First-principles data

formula  symmetry  method  remark  excess enthalpy over a mechanical mixture of P6/mmm FeGe and P6/mmm FePb [meV per atom]
Fe3 Ge1 Pb2  P-6m2, #187  r²SCAN  doubtful: it includes the strain energy of another functional's geometry  28.34